Q: What does HSE give for Au_Sc in scandium aluminum nitride (ScAl₇N₈) (space group Cm, No. 8) (chemically ordered alloy)?
A: The distance from the Au atom to its nearest neighbour, N (charge -1) is 2.09 Å, the displacement of the Au atom from the lattice site (charge -1) is 0.32 Å, the distance from the Au atom to its nearest neighbour, N (charge -2) is 2.15 Å and the displacement of the Au atom from the lattice site (charge -2) is 0.34 Å.

Q: What does HSE give for Au on B's site in BN (space group F-43m)?
A: The distance from the Au atom to its nearest neighbour, N (charge +1) is 1.92 Å, the displacement of the Au atom from the lattice site (charge +1) is 0.01 Å, the distance from the Au atom to its nearest neighbour, N (charge 0) is 1.92 Å, the displacement of the Au atom from the lattice site (charge 0) is 0.09 Å, the distance from the Au atom to its nearest neighbour, N (charge -1) is 1.94 Å and the displacement of the Au atom from the lattice site (charge -1) is 0.04 Å.

Q: What does HSE give for Au_Si in Si₂CN₄ (space group Aea2, No. 41) (remark: this charge state isn't settled)?
A: The distance from the Au atom to its nearest neighbour, N (charge -1) is 1.99 Å, the displacement of the Au atom from the lattice site (charge -1) is 0.57 Å, the distance from the Au atom to its nearest neighbour, N (charge -2) is 2.02 Å, the displacement of the Au atom from the lattice site (charge -2) is 0.74 Å, the distance from the Au atom to its nearest neighbour, N (charge -3) is 2.04 Å and the displacement of the Au atom from the lattice site (charge -3) is 1.10 Å.